Computed values

According to PBEsol, orthorhombic Lu2InF7 (Cmmm, No. 65) has a hole mass (harmonic mean over directions) of 3.730 m_e and a highest zone-centre vibration of the computed cell of 516.2 cm⁻¹.
According to PBEsol, Rb2NaInI2Cl2 (P2/m) has a hole mass (harmonic mean over directions) of 1.433 m_e, a shear modulus (Hill average) of 6.49 GPa, a Young's modulus (Hill average) of 17.03 GPa, a highest zone-centre vibration of the computed cell of 165.2 cm⁻¹, a Poisson's ratio (Hill average) of 0.313 and a longitudinal speed of sound in a polycrystal of 2.598 km/s.
At the PBEsol level, orthorhombic HfSi2GeO8 (Immm, No. 71) shows a hole mass (harmonic mean over directions) of 1.534 m_e, a shear modulus (Hill average) of 135.8 GPa, a Young's modulus (Hill average) of 345.3 GPa, a Poisson's ratio (Hill average) of 0.271 and a longitudinal speed of sound in a polycrystal of 8.232 km/s.
At the optPBE-vdW level, trigonal Hf2TiS3Se3 (P3m1, No. 156) (remark: doubtful: the gap is so narrow that the bands may be inverted) shows a hole mass (harmonic mean over directions) of 0.165 m_e.
At the r2SCAN+D3(BJ)-ATM level, monoclinic YAgO2 (C2/m, No. 12) (remark: doubtful) shows a hole mass (harmonic mean over directions) of 1.010 m_e.
According to r2SCAN+D3(BJ)-ATM, monoclinic ordered AuAlSe1.5Te0.5 (C2, No. 5) (remark: doubtful) has a hole mass (harmonic mean over directions) of 0.569 m_e.
According to LDA (VWN), tetragonal Ti2Ir2BiSb (P-4m2, No. 115) has a hole mass (harmonic mean over directions) of 0.489 m_e.
According to r2SCAN, orthorhombic ordered Cs0.25Rb0.25Li0.5Br0.5Cl0.5 (Amm2, No. 38) (remark: doubtful) has a hole mass (harmonic mean over directions) of 2.393 m_e.
According to r2SCAN+rVV10, NaTlS (P4/nmm) (remark: doubtful) has a hole mass (harmonic mean over directions) of 1.555 m_e.
According to r2SCAN, orthorhombic Cu2TiTe3 (Imm2, No. 44) has a hole mass (harmonic mean over directions) of 0.499 m_e.
According to r2SCAN+D3(BJ)-ATM, tetragonal LaAgOSe (P4/nmm, No. 129) has a hole mass (harmonic mean over directions) of 0.529 m_e.
According to LDA (VWN), tetragonal Ac2SeSBr2 (P-4m2, No. 115) has a hole mass (harmonic mean over directions) of 0.798 m_e.
At the rev-vdW-DF2 level, rhombohedral La2Sc2InN5 (R3m, No. 160) shows a hole mass (harmonic mean over directions) of 0.728 m_e.
According to PBEsol, InGa5P3As3 (P3m1) (remark: doubtful: the gap is so narrow that the bands may be inverted) has a hole mass (harmonic mean over directions) of 0.176 m_e.
According to r2SCAN+D3(BJ), monoclinic I2BrF (C2/m, No. 12) (remark: doubtful) has a hole mass (harmonic mean over directions) of 1.520 m_e.
At the LDA level, tetragonal Cd2MgS2Te (I-4m2, No. 119) (remark: doubtful) shows a hole mass (harmonic mean over directions) of 0.294 m_e.